Calculated properties

At the optB88-vdW//rev-vdW-DF2 level, Al(CH3CH(CH2)CH3)F2* decomposition to Al(CH3CH(CH2)CH3)F* + F* over the Al/Ir-terminated (110) surface of IrAl (remark: the same calculation in rev-vdW-DF2 missed its lab check) shows an activation barrier from the adsorbed reactant of 0.77 eV and an energy of the transition state relative to the gas-phase reactant of -1.59 eV.
At the CCSD(T)//PBE0-D3(BJ) level, the gas-phase reaction AlH2(CH3) → AlH + CH4 (remark: the same calculation in ωB97M-V missed its lab check on main-group barriers) shows an activation enthalpy at 298 K (one step) of 304.4 kJ/mol.
At the r2SCAN ΔSCF level, an O atom (neighbours Ga at 1.81 Å (which has 4 O), In at 2.13 Å (6 O), In at 2.20 Å (5 O), In at 2.63 Å (5 O); 2.5 Å from the defect) at an O vacancy (charge 0; the missing O was bonded to 2 In and 1 Ga; nearest metals Ga at 1.5 Å, In at 1.8 Å, In at 2.4 Å, Zn at 3.2 Å and Zn at 3.2 Å) in InGaZnO4 quenched into the amorphous state at 3 K ps⁻¹ (remark: not checked against measurements; a learned potential made the glass) shows a core-level O 1s binding-energy shift (relative to its element's mean in the defect-free film) of 0.13 eV.
According to r²SCAN, the Σ9 (221)[1-10] symmetric tilt grain boundary in bcc Mo (remark: not checked against measurements) has a work of separation of 4.32 J/m².
According to scalar-relativistic r2SCAN, a two-atom system of uncharged Ti and Pb in free space (most stable electronic state found within the spin-unrestricted approach) has a net number of unpaired spins (0.7 Å apart) of 2, a net number of unpaired spins (0.8 Å apart) of 2, a net number of unpaired spins (0.9 Å apart) of 2, a net number of unpaired spins (1 Å apart) of 2, a net number of unpaired spins (1.1 Å apart) of 2 and a net number of unpaired spins (1.2 Å apart) of 2.
At the harmonic transition-state theory on optB88-vdW//rev-vdW-DF2 level, the reaction Ir(hfac)(CO)2* → Ir(hfac)(CO)* + CO* on Ir(211) (hfac: hexafluoroacetylacetonate) (remark: the same calculation in rev-vdW-DF2 missed its lab check on barriers) shows a log10 of the forward rate constant in s⁻¹ (200 °C) of 12.8, a log10 of the forward rate constant in s⁻¹ (300 °C) of 12.8, a log10 of the forward rate constant in s⁻¹ (400 °C) of 12.8, a log10 of the backward rate constant in s⁻¹ (300 °C, per site at unit coverages) of 6.3 and a log10 of the reaction probability per collision from the gas (300 °C) of 0.0.
At the HSE06 on r2SCAN geometries level, a Ga atom (bonded to 4 O at 1.80 to 1.93 Å) in amorphous InGaZnO_x (In/Ga/Zn molar ratio 1/2/1) (melt-quench model no. 2, without defects) (remark: such values missed their lab check; a learned potential made the glass) shows a quadrupole coupling C_Q of ⁷¹Ga of 21.2 MHz.
At the r2SCAN+rVV10 level, the reaction P=O + H2O → P(OH)-OH of one molecule with one P=O bond in borophosphosilicate glass with three B and two P to 14 Si (modelled as Si28B6P4O75) (at one 1.45 Å bond picked for a low transition state, with the attacked P bonded to 4 O, and the double bond's O to 1 P, in the product) (remark: the glass is a bond-switching model) shows a distance from the attacked P to the double bond's O of 1.60 Å, a distance from the attacked P to the molecule's O of 1.67 Å, a distance from the molecule's O to the transferred H of 3.17 Å and a distance from the double bond's O to the transferred H of 0.97 Å.